{"compound": "rhombohedral Mn2FeTaO6 (manganese iron tantalum oxide)", "space_group": "R3", "system": "(0001)-oriented surface", "method": "r2SCAN", "γ_surf [J m⁻²]": 0.88}